Relaxed structures from a DFT study of these cases:
- H2 adsorbed on β-Si3N4(0001) with 6.0 OH and 6.0 NH per nm², carrying the product of O-H* + Ru(EtCp)(dmpd) → O-Ru(EtCp)* + Hdmpd
- the reaction Ru(EtCp)* + H2 → RuH(EtCp)* + H* (with that H on an atom that held the fragment) on β-Si3N4(0001) with 6.0 OH and 6.0 NH per nm², carrying the product of O-H* + Ru(EtCp)(dmpd) → O-Ru(EtCp)* + Hdmpd
- the reaction Ru(EtCp)* + H2 → RuH* + EtCpH on β-Si3N4(0001) with 6.0 OH and 6.0 NH per nm², carrying the product of O-H* + Ru(EtCp)(dmpd) → O-Ru(EtCp)* + Hdmpd

They can include metastable forms and reference structures, such as a clean host or a free molecule. Learned potentials proposed many of the starting structures, and made any amorphous part.

A slab (C7H46N60O9RuSi45), relaxed in r2SCAN+rVV10 with the first 60 atoms held:
168
Lattice="13.1581 0 0 -6.5791 11.3953 0 0 0 27.5" pbc="T T F"
H 10.907 0.976 6
H 6.859 1.361 6
H 1.971 1.461 6
H 4.328 4.775 6
H 0.28 5.159 6
H 8.55 5.26 6
H -2.251 8.573 6
H 6.859 8.958 6
H 1.971 9.058 6
H 4.546 1.866 6.36
H -0.657 2.727 6.36
H 9.269 3.005 6.359
H -2.033 5.664 6.36
H 5.922 6.525 6.36
H 2.689 6.803 6.359
H 4.546 9.463 6.36
H -0.657 10.323 6.36
H -3.89 10.602 6.359
N 8.772 0 7.197
Si 10.487 0.212 7.197
Si 7.731 1.379 7.197
Si 1.52 2.207 7.197
N -0.203 2.392 7.197
N 4.609 2.426 7.197
N 8.752 2.779 7.197
N 2.193 3.798 7.197
Si 3.908 4.011 7.197
Si 1.152 5.177 7.197
Si 8.099 6.006 7.197
N -1.97 6.225 7.197
N 6.376 6.191 7.197
N 2.173 6.577 7.197
N -4.386 7.597 7.197
Si -2.672 7.809 7.197
Si 7.731 8.975 7.197
Si 1.52 9.804 7.197
N -0.203 9.989 7.197
N 4.609 10.023 7.197
N -4.406 10.375 7.197
N 4.386 0 8.649
N 10.985 1.02 8.649
N 1.97 1.372 8.649
N 6.783 1.406 8.649
Si 5.059 1.591 8.649
Si -1.152 2.42 8.649
Si 9.251 3.586 8.649
N -2.193 3.799 8.649
N 4.406 4.818 8.649
N 0.203 5.205 8.649
N 8.549 5.171 8.649
Si -1.52 5.389 8.649
Si 5.427 6.218 8.649
Si 2.672 7.384 8.649
N 4.386 7.597 8.649
N -2.173 8.617 8.649
N 1.97 8.969 8.649
N 6.782 9.003 8.649
Si 5.059 9.188 8.649
Si -1.152 10.017 8.649
Si -3.908 11.183 8.649
N 8.774 0.004 10.118
Si 10.493 0.2 10.098
Si 7.738 1.39 10.102
Si 1.504 2.21 10.097
N -0.221 2.4 10.1
N 4.615 2.406 10.102
N 8.765 2.791 10.099
N 2.193 3.799 10.124
Si 3.915 3.994 10.098
Si 1.16 5.19 10.099
Si 8.084 6.006 10.097
N -1.966 6.21 10.101
N 6.357 6.19 10.1
N 2.188 6.589 10.099
N 8.767 7.595 10.117
Si -2.671 7.799 10.103
Si 7.738 8.986 10.095
Si 1.511 9.808 10.096
N -0.216 9.993 10.1
N 4.618 10.008 10.098
N -4.4 10.388 10.095
N 1.939 1.376 11.55
N 8.521 5.171 11.548
N 1.995 8.992 11.536
N 6.796 9.023 11.547
N 10.999 0.996 11.55
N 6.798 1.421 11.555
Si 5.078 1.573 11.564
Si -1.166 2.411 11.562
Si 9.245 3.6 11.563
N 4.416 4.787 11.552
N 0.22 5.23 11.551
Si -1.503 5.396 11.568
Si 5.416 6.197 11.563
Si 2.672 7.408 11.557
N -2.19 8.599 11.552
Si 5.076 9.183 11.56
Si -1.161 9.991 11.567
Si -3.913 11.2 11.553
N -2.199 11.388 11.647
N -2.193 3.805 11.665
N 4.393 7.592 11.664
N -0.147 9.963 12.93
Si 10.471 0.222 13.016
Si 7.722 1.346 13.03
Si 1.533 2.217 13.015
N -0.17 2.427 12.971
N 4.563 2.434 12.969
N 8.762 2.722 12.961
Si 3.89 4.013 13.017
Si 1.154 5.163 13.016
Si 8.116 6.014 13.01
N 6.409 6.209 12.973
N -2.01 6.252 12.981
N 2.185 6.534 12.965
Si -2.677 7.844 13.045
Si 7.73 8.954 13.008
Si 1.532 9.81 13.006
N 4.576 10.041 12.973
N -4.408 10.337 12.966
N 8.766 7.593 13.143
N 2.191 3.798 13.158
N 2.196 11.391 13.154
H 4.105 1.807 13.63
H 9.532 2.632 13.624
H -0.47 3.151 13.624
H -2.492 5.627 13.626
H 2.958 6.442 13.623
H 6.109 6.934 13.624
H 4.09 9.419 13.621
H -3.614 10.225 13.6
H -0.686 9.798 13.78
H 1.889 0.405 14.167
H 11.852 1.413 14.218
H 6.035 2.03 14.211
H 8.459 4.23 14.231
H 5.273 5.201 14.218
H -0.574 5.765 14.195
H 1.856 8.025 14.218
H 6.011 9.553 14.214
O 10.941 1.088 14.32
O 2.041 1.359 14.314
O 4.361 4.878 14.321
O 0.165 5.141 14.316
O 8.637 5.182 14.319
O -2.198 8.738 14.289
O 6.748 8.924 14.317
O 2.053 8.973 14.313
O 6.769 1.407 14.352
H 5.362 0.158 15.745
H -4.062 7.939 15.76
H -0.154 7.608 15.984
Ru -2.837 9.192 16.152
H 0.737 9.918 16.293
H 2.777 0.469 16.543
H -4.256 8.278 16.517
C -1.728 10.989 16.515
H 1.379 7.582 16.864
C 0.336 7.896 16.917
C -3.099 11.143 16.933
C 0.245 9.406 17.122
C -1.151 9.919 17.253
H -0.141 7.344 17.729
H 0.791 9.688 18.03
C -3.345 10.205 17.983
C -2.171 9.418 18.154
H -4.281 10.073 18.504
H -2.051 8.601 18.849

A slab (C7H46N60O9RuSi45), relaxed in r2SCAN+rVV10 with the first 60 atoms held:
168
Lattice="13.1581 0 0 -6.5791 11.3953 0 0 0 27.5" pbc="T T F"
H 10.907 0.976 6
H 6.859 1.361 6
H 1.971 1.461 6
H 4.328 4.775 6
H 0.28 5.159 6
H 8.55 5.26 6
H -2.251 8.573 6
H 6.859 8.958 6
H 1.971 9.058 6
H 4.546 1.866 6.36
H -0.657 2.727 6.36
H 9.269 3.005 6.359
H -2.033 5.664 6.36
H 5.922 6.525 6.36
H 2.689 6.803 6.359
H 4.546 9.463 6.36
H -0.657 10.323 6.36
H -3.89 10.602 6.359
N 8.772 0 7.197
Si 10.487 0.212 7.197
Si 7.731 1.379 7.197
Si 1.52 2.207 7.197
N -0.203 2.392 7.197
N 4.609 2.426 7.197
N 8.752 2.779 7.197
N 2.193 3.798 7.197
Si 3.908 4.011 7.197
Si 1.152 5.177 7.197
Si 8.099 6.006 7.197
N -1.97 6.225 7.197
N 6.376 6.191 7.197
N 2.173 6.577 7.197
N -4.386 7.597 7.197
Si -2.672 7.809 7.197
Si 7.731 8.975 7.197
Si 1.52 9.804 7.197
N -0.203 9.989 7.197
N 4.609 10.023 7.197
N -4.406 10.375 7.197
N 4.386 0 8.649
N 10.985 1.02 8.649
N 1.97 1.372 8.649
N 6.783 1.406 8.649
Si 5.059 1.591 8.649
Si -1.152 2.42 8.649
Si 9.251 3.586 8.649
N -2.193 3.799 8.649
N 4.406 4.818 8.649
N 0.203 5.205 8.649
N 8.549 5.171 8.649
Si -1.52 5.389 8.649
Si 5.427 6.218 8.649
Si 2.672 7.384 8.649
N 4.386 7.597 8.649
N -2.173 8.617 8.649
N 1.97 8.969 8.649
N 6.782 9.003 8.649
Si 5.059 9.188 8.649
Si -1.152 10.017 8.649
Si -3.908 11.183 8.649
N 8.774 0.004 10.119
Si 10.493 0.2 10.098
Si 7.738 1.39 10.102
Si 1.504 2.21 10.097
N -0.221 2.4 10.1
N 4.615 2.407 10.101
N 8.765 2.791 10.099
N 2.193 3.799 10.124
Si 3.915 3.994 10.098
Si 1.16 5.19 10.099
Si 8.084 6.006 10.097
N -1.966 6.21 10.101
N 6.358 6.19 10.1
N 2.188 6.589 10.099
N 8.767 7.595 10.117
Si -2.671 7.799 10.103
Si 7.738 8.986 10.096
Si 1.511 9.807 10.096
N -0.216 9.994 10.1
N 4.618 10.008 10.099
N -4.401 10.389 10.095
N 8.521 5.171 11.548
N 1.994 8.991 11.537
N 6.797 9.024 11.547
N 10.999 0.995 11.551
N 1.938 1.376 11.551
N 6.798 1.421 11.556
Si 5.078 1.573 11.563
Si -1.167 2.41 11.562
Si 9.245 3.6 11.562
N 4.416 4.787 11.553
N 0.22 5.23 11.552
Si -1.503 5.395 11.568
Si 5.416 6.197 11.563
Si 2.674 7.409 11.556
N -2.19 8.599 11.552
Si 5.076 9.183 11.56
Si -1.163 9.991 11.566
Si -3.914 11.2 11.554
N -2.199 11.389 11.645
N -2.193 3.804 11.664
N 4.394 7.592 11.663
N -0.15 9.967 12.93
Si 10.469 0.221 13.016
Si 7.721 1.347 13.03
Si 1.532 2.218 13.015
N -0.171 2.428 12.972
N 4.562 2.433 12.969
N 8.763 2.721 12.961
Si 3.891 4.012 13.017
Si 1.154 5.165 13.017
Si 8.116 6.014 13.01
N 6.41 6.209 12.973
N -2.011 6.251 12.979
N 2.188 6.534 12.965
Si -2.677 7.842 13.044
Si 7.731 8.954 13.008
Si 1.528 9.81 13.008
N 4.572 10.039 12.973
N -4.405 10.336 12.966
N 8.766 7.593 13.144
N 2.191 3.798 13.158
N 2.194 11.39 13.155
H 4.105 1.805 13.629
H 9.532 2.632 13.624
H -0.472 3.152 13.624
H -2.487 5.626 13.629
H 2.964 6.437 13.619
H 6.109 6.935 13.623
H 4.088 9.417 13.621
H -3.612 10.226 13.601
H -0.692 9.777 13.774
H 1.885 0.407 14.173
H 11.851 1.411 14.218
H 6.031 2.022 14.218
H 8.457 4.229 14.231
H 5.273 5.2 14.217
H -0.564 5.78 14.207
H 1.863 8.015 14.196
H 6.011 9.554 14.213
O 10.94 1.086 14.32
O 2.04 1.361 14.315
O 4.362 4.877 14.321
O 0.17 5.148 14.319
O 8.636 5.181 14.319
O -2.192 8.733 14.288
O 6.748 8.927 14.316
O 2.039 8.966 14.315
O 6.772 1.408 14.354
H -4.062 7.985 15.777
H -0.884 11.343 15.771
Ru -2.793 9.202 16.158
H 0.619 9.09 16.297
H 3.133 0.587 16.394
H -4.244 8.339 16.531
C -1.495 10.868 16.528
C -2.855 11.203 16.856
C 0.204 9.054 17.306
C -1.111 9.753 17.33
H 0.056 8.001 17.561
C -3.285 10.343 17.915
H 1.376 10.739 18.013
C -2.227 9.432 18.194
H 2.146 9.169 18.259
C 1.193 9.698 18.283
H -4.261 10.351 18.374
H -2.244 8.633 18.92
H 0.813 9.674 19.306

A slab (C7H44N60O9RuSi45), relaxed in r2SCAN+rVV10 with the first 60 atoms held:
166
Lattice="13.1581 0 0 -6.5791 11.3953 0 0 0 27.5" pbc="T T F"
H 10.907 0.976 6
H 6.859 1.361 6
H 1.971 1.461 6
H 4.328 4.775 6
H 0.28 5.159 6
H 8.55 5.26 6
H -2.251 8.573 6
H 6.859 8.958 6
H 1.971 9.058 6
H 4.546 1.866 6.36
H -0.657 2.727 6.36
H 9.269 3.005 6.359
H -2.033 5.664 6.36
H 5.922 6.525 6.36
H 2.689 6.803 6.359
H 4.546 9.463 6.36
H -0.657 10.323 6.36
H -3.89 10.602 6.359
N 8.772 0 7.197
Si 10.487 0.212 7.197
Si 7.731 1.379 7.197
Si 1.52 2.207 7.197
N -0.203 2.392 7.197
N 4.609 2.426 7.197
N 8.752 2.779 7.197
N 2.193 3.798 7.197
Si 3.908 4.011 7.197
Si 1.152 5.177 7.197
Si 8.099 6.006 7.197
N -1.97 6.225 7.197
N 6.376 6.191 7.197
N 2.173 6.577 7.197
N -4.386 7.597 7.197
Si -2.672 7.809 7.197
Si 7.731 8.975 7.197
Si 1.52 9.804 7.197
N -0.203 9.989 7.197
N 4.609 10.023 7.197
N -4.406 10.375 7.197
N 4.386 0 8.649
N 10.985 1.02 8.649
N 1.97 1.372 8.649
N 6.783 1.406 8.649
Si 5.059 1.591 8.649
Si -1.152 2.42 8.649
Si 9.251 3.586 8.649
N -2.193 3.799 8.649
N 4.406 4.818 8.649
N 0.203 5.205 8.649
N 8.549 5.171 8.649
Si -1.52 5.389 8.649
Si 5.427 6.218 8.649
Si 2.672 7.384 8.649
N 4.386 7.597 8.649
N -2.173 8.617 8.649
N 1.97 8.969 8.649
N 6.782 9.003 8.649
Si 5.059 9.188 8.649
Si -1.152 10.017 8.649
Si -3.908 11.183 8.649
N 8.774 0.005 10.116
Si 10.492 0.198 10.096
Si 7.739 1.393 10.103
Si 1.506 2.208 10.096
N -0.218 2.396 10.096
N 4.618 2.408 10.102
N 8.761 2.799 10.102
N 2.198 3.796 10.123
Si 3.919 3.994 10.098
Si 1.162 5.184 10.098
Si 8.081 6.002 10.106
N -1.965 6.213 10.097
N 6.357 6.19 10.1
N 2.182 6.589 10.1
N 8.763 7.593 10.14
Si -2.675 7.799 10.093
Si 7.736 8.988 10.099
Si 1.51 9.809 10.098
N -0.217 9.995 10.1
N 4.619 10.006 10.098
N -4.405 10.391 10.095
N 10.999 0.991 11.547
N 1.941 1.374 11.548
N -2.221 8.631 11.521
N 1.98 8.99 11.541
N 4.38 0.001 11.647
N 6.799 1.421 11.555
Si 5.081 1.579 11.566
Si -1.166 2.405 11.555
Si 9.25 3.606 11.568
N 4.421 4.789 11.553
N 0.221 5.201 11.554
N 8.526 5.183 11.566
Si -1.503 5.394 11.561
Si 5.417 6.202 11.564
Si 2.661 7.409 11.559
N 6.798 9.017 11.554
Si 5.07 9.177 11.558
Si -1.167 10.001 11.561
Si -3.912 11.198 11.555
N -2.187 3.8 11.656
N 4.384 7.589 11.662
N -1.992 6.295 12.913
N -0.167 9.947 12.933
Si 10.457 0.219 13.009
Si 7.718 1.344 13.033
Si 1.539 2.212 13.012
N -0.166 2.418 12.963
N 4.571 2.439 12.971
N 8.77 2.713 12.958
Si 3.901 4.013 13.016
Si 1.155 5.155 13.001
N 6.417 6.238 12.966
N 2.174 6.53 12.966
Si -2.635 7.862 13.011
Si 7.71 8.974 13.032
Si 1.515 9.806 13.016
N 4.55 10.032 12.965
N -4.403 10.334 12.966
Si 8.121 5.997 13.054
N 2.187 11.385 13.145
N 2.201 3.795 13.157
N -4.385 7.604 13.298
H 4.133 1.812 13.645
H 9.538 2.624 13.622
H -0.488 3.134 13.611
H 2.95 6.449 13.623
H 6.106 6.958 13.617
H 4.046 9.412 13.6
H -3.608 10.217 13.599
H -1.913 5.8 13.794
H -0.691 9.904 13.805
H 8.412 4.143 14.141
H 5.919 9.589 14.1
H 1.886 0.426 14.227
H 11.857 1.389 14.203
H 5.272 5.209 14.228
O 10.943 1.079 14.311
O 2.042 1.382 14.326
H 6.049 2.005 14.278
O 4.359 4.887 14.32
O 0.131 5.121 14.299
O 8.547 5.091 14.333
H 1.801 8.043 14.268
O -2.263 8.718 14.317
O 2.042 8.98 14.325
O 6.67 8.988 14.29
O 6.785 1.382 14.362
H 0.561 4.861 15.119
Ru -3.74 8.014 15.547
H -0.623 7.987 16.118
H 6.849 7.257 16.645
H 8.933 5.565 16.878
C 7.855 7.518 16.933
H -1.612 5.862 17.059
C 8.957 6.629 17.062
C -4.811 8.841 17.149
H -5.393 9.747 17.066
C -0.515 7.72 17.17
H 0.45 7.229 17.314
C -3.017 7.389 17.405
C -3.407 8.765 17.476
C -1.656 6.808 17.61
H -2.762 9.604 17.689
H -0.496 8.644 17.75
H -1.542 6.547 18.67

A slab (H36N60O9RuSi45), relaxed in r2SCAN+rVV10 with the first 60 atoms held:
151
Lattice="13.1581 0 0 -6.5791 11.3953 0 0 0 27.5" pbc="T T F"
H 10.907 0.976 6
H 6.859 1.361 6
H 1.971 1.461 6
H 4.328 4.775 6
H 0.28 5.159 6
H 8.55 5.26 6
H -2.251 8.573 6
H 6.859 8.958 6
H 1.971 9.058 6
H 4.546 1.866 6.36
H -0.657 2.727 6.36
H 9.269 3.005 6.359
H -2.033 5.664 6.36
H 5.922 6.525 6.36
H 2.689 6.803 6.359
H 4.546 9.463 6.36
H -0.657 10.323 6.36
H -3.89 10.602 6.359
N 8.772 0 7.197
Si 10.487 0.212 7.197
Si 7.731 1.379 7.197
Si 1.52 2.207 7.197
N -0.203 2.392 7.197
N 4.609 2.426 7.197
N 8.752 2.779 7.197
N 2.193 3.798 7.197
Si 3.908 4.011 7.197
Si 1.152 5.177 7.197
Si 8.099 6.006 7.197
N -1.97 6.225 7.197
N 6.376 6.191 7.197
N 2.173 6.577 7.197
N -4.386 7.597 7.197
Si -2.672 7.809 7.197
Si 7.731 8.975 7.197
Si 1.52 9.804 7.197
N -0.203 9.989 7.197
N 4.609 10.023 7.197
N -4.406 10.375 7.197
N 4.386 0 8.649
N 10.985 1.02 8.649
N 1.97 1.372 8.649
N 6.783 1.406 8.649
Si 5.059 1.591 8.649
Si -1.152 2.42 8.649
Si 9.251 3.586 8.649
N -2.193 3.799 8.649
N 4.406 4.818 8.649
N 0.203 5.205 8.649
N 8.549 5.171 8.649
Si -1.52 5.389 8.649
Si 5.427 6.218 8.649
Si 2.672 7.384 8.649
N 4.386 7.597 8.649
N -2.173 8.617 8.649
N 1.97 8.969 8.649
N 6.782 9.003 8.649
Si 5.059 9.188 8.649
Si -1.152 10.017 8.649
Si -3.908 11.183 8.649
N 8.775 0.004 10.115
Si 10.493 0.201 10.098
Si 7.741 1.392 10.102
Si 1.506 2.209 10.095
N -0.219 2.399 10.097
N 4.62 2.408 10.102
N 8.767 2.795 10.101
N 2.197 3.796 10.119
Si 3.918 3.992 10.097
Si 1.162 5.184 10.098
Si 8.081 6.001 10.104
N -1.963 6.212 10.1
N 6.357 6.193 10.098
N 2.182 6.589 10.1
N 8.765 7.593 10.148
Si -2.669 7.799 10.101
Si 7.738 8.987 10.094
Si 1.509 9.809 10.098
N -0.216 9.994 10.1
N 4.618 10.007 10.1
N -4.404 10.389 10.092
N 11.001 0.995 11.549
N 1.944 1.374 11.543
N 4.419 4.789 11.549
N -2.21 8.623 11.53
N 1.979 8.989 11.541
N 6.791 9.014 11.546
Si -3.907 11.201 11.548
N 4.385 0.001 11.645
N 6.804 1.421 11.554
Si 5.087 1.578 11.566
Si -1.163 2.41 11.559
Si 9.256 3.6 11.568
N 0.225 5.201 11.554
N 8.523 5.173 11.559
Si -1.497 5.405 11.572
Si 5.409 6.204 11.556
Si 2.657 7.408 11.561
Si 5.065 9.181 11.562
Si -1.164 9.998 11.565
N -2.184 3.808 11.665
N 4.38 7.593 11.662
N -1.967 6.312 12.934
N -0.158 9.95 12.936
Si 10.472 0.219 13.015
Si 7.727 1.339 13.03
Si 1.545 2.209 13.01
N -0.161 2.415 12.964
N 4.579 2.439 12.97
N 8.77 2.713 12.959
Si 3.903 4.011 13.014
Si 1.158 5.151 13.003
Si 8.108 5.974 13.039
N 6.412 6.238 12.953
N 2.174 6.528 12.967
Si -2.618 7.873 13.045
Si 7.722 8.982 12.994
Si 1.525 9.806 13.018
N 4.587 10.039 12.979
N -4.4 10.337 12.954
N 2.2 11.383 13.143
N 2.205 3.792 13.151
N 8.766 7.589 13.264
H 4.137 1.815 13.644
H 9.532 2.638 13.633
H -0.477 3.135 13.612
H 2.947 6.453 13.626
H 6.092 6.938 13.619
H 4.103 9.421 13.631
H -3.58 10.163 13.555
H -1.952 5.793 13.804
H -0.671 10.029 13.811
H 1.93 0.415 14.199
H 11.86 1.399 14.214
H 8.357 4.14 14.178
O 10.947 1.082 14.318
O 2.056 1.374 14.316
H 6.054 1.987 14.279
O 4.354 4.884 14.322
O 0.135 5.106 14.298
O 8.499 5.092 14.342
H 5.274 5.186 14.253
H 1.804 8.049 14.28
O -2.37 8.889 14.278
O 2.061 8.982 14.324
O 6.793 8.965 14.349
H 6.063 9.609 14.293
O 6.791 1.364 14.357
H 0.556 4.845 15.121
Ru -3.882 7.967 15.298
H -2.942 6.757 15.507

A slab (C7H44N60O9RuSi45), relaxed in r2SCAN+rVV10 with the first 60 atoms held:
166
Lattice="13.1581 0 0 -6.5791 11.3953 0 0 0 27.5" pbc="T T F"
H 10.907 0.976 6
H 6.859 1.361 6
H 1.971 1.461 6
H 4.328 4.775 6
H 0.28 5.159 6
H 8.55 5.26 6
H -2.251 8.573 6
H 6.859 8.958 6
H 1.971 9.058 6
H 4.546 1.866 6.36
H -0.657 2.727 6.36
H 9.269 3.005 6.359
H -2.033 5.664 6.36
H 5.922 6.525 6.36
H 2.689 6.803 6.359
H 4.546 9.463 6.36
H -0.657 10.323 6.36
H -3.89 10.602 6.359
N 8.772 0 7.197
Si 10.487 0.212 7.197
Si 7.731 1.379 7.197
Si 1.52 2.207 7.197
N -0.203 2.392 7.197
N 4.609 2.426 7.197
N 8.752 2.779 7.197
N 2.193 3.798 7.197
Si 3.908 4.011 7.197
Si 1.152 5.177 7.197
Si 8.099 6.006 7.197
N -1.97 6.225 7.197
N 6.376 6.191 7.197
N 2.173 6.577 7.197
N -4.386 7.597 7.197
Si -2.672 7.809 7.197
Si 7.731 8.975 7.197
Si 1.52 9.804 7.197
N -0.203 9.989 7.197
N 4.609 10.023 7.197
N -4.406 10.375 7.197
N 4.386 0 8.649
N 10.985 1.02 8.649
N 1.97 1.372 8.649
N 6.783 1.406 8.649
Si 5.059 1.591 8.649
Si -1.152 2.42 8.649
Si 9.251 3.586 8.649
N -2.193 3.799 8.649
N 4.406 4.818 8.649
N 0.203 5.205 8.649
N 8.549 5.171 8.649
Si -1.52 5.389 8.649
Si 5.427 6.218 8.649
Si 2.672 7.384 8.649
N 4.386 7.597 8.649
N -2.173 8.617 8.649
N 1.97 8.969 8.649
N 6.782 9.003 8.649
Si 5.059 9.188 8.649
Si -1.152 10.017 8.649
Si -3.908 11.183 8.649
N 8.773 0.003 10.121
Si 10.493 0.199 10.099
Si 7.74 1.392 10.1
Si 1.505 2.21 10.097
N -0.221 2.399 10.099
N 4.614 2.407 10.101
N 8.767 2.791 10.098
N 2.193 3.799 10.123
Si 3.915 3.995 10.098
Si 1.161 5.19 10.098
Si 8.083 6.006 10.097
N -1.966 6.21 10.1
N 6.357 6.193 10.1
N 2.187 6.59 10.1
N 8.767 7.595 10.116
Si -2.671 7.798 10.1
Si 7.738 8.986 10.098
Si 1.508 9.808 10.097
N -0.218 9.99 10.099
N 4.616 10.007 10.099
N -4.397 10.388 10.098
N 1.94 1.376 11.55
N 8.519 5.17 11.548
N 1.975 8.986 11.542
N 11.002 0.993 11.551
N 6.8 1.431 11.552
Si 5.081 1.578 11.562
Si -1.166 2.409 11.56
Si 9.244 3.601 11.562
N 4.418 4.788 11.552
N 0.221 5.228 11.551
Si -1.502 5.391 11.565
Si 5.415 6.2 11.564
Si 2.669 7.408 11.56
N -2.184 8.598 11.551
N 6.799 9.027 11.551
Si 5.078 9.183 11.562
Si -1.162 9.993 11.565
Si -3.911 11.2 11.557
N -2.194 3.802 11.662
N 4.39 7.594 11.663
N -2.194 11.391 11.654
N -0.141 9.995 12.924
Si 10.476 0.222 13.02
Si 7.726 1.348 13.024
Si 1.532 2.22 13.012
N -0.17 2.43 12.969
N 4.563 2.434 12.969
N 8.763 2.724 12.964
Si 3.891 4.015 13.018
Si 1.154 5.163 13.016
Si 8.115 6.014 13.012
N -2.012 6.245 12.974
N 6.409 6.212 12.974
N 2.183 6.534 12.965
Si -2.681 7.828 13.028
Si 7.735 8.955 13.015
Si 1.538 9.815 13.012
N 4.57 10.036 12.974
N -4.4 10.335 12.968
N 8.768 7.593 13.132
N 8.782 0 13.158
N 2.192 3.798 13.155
H 4.091 1.804 13.618
H 9.535 2.633 13.624
H -0.47 3.155 13.621
H -2.485 5.623 13.629
H 2.949 6.454 13.633
H 6.108 6.934 13.628
H 4.086 9.416 13.623
H -3.637 10.259 13.644
H -0.608 10.267 13.782
H 1.885 0.412 14.17
H 11.86 1.418 14.215
H 6.011 1.986 14.196
H 8.456 4.226 14.221
H 5.273 5.198 14.226
H -0.557 5.776 14.225
H 6.006 9.553 14.204
O 10.952 1.088 14.321
O 2.037 1.365 14.312
O 6.758 1.379 14.335
O 4.361 4.875 14.324
O 0.17 5.136 14.319
O 8.636 5.177 14.315
H 1.836 8.044 14.255
O -2.202 8.658 14.33
O 6.752 8.938 14.322
O 2.055 8.987 14.324
Ru -2.428 9.524 16.022
H 3.806 0.958 16.108
H -4.935 10.778 16.489
H 6.399 0.711 16.623
C 3.771 0.077 16.731
H 0.709 9.748 16.685
C -3.957 10.64 16.926
C 6.258 0.078 17.501
C 0.774 10.413 17.548
C -1.708 10.921 17.468
H 1.757 10.883 17.525
C -3.568 9.568 17.793
H -4.194 8.744 18.098
C -2.192 9.748 18.126
H 6.339 0.734 18.377
H 0.715 9.806 18.453
H -1.596 9.064 18.711
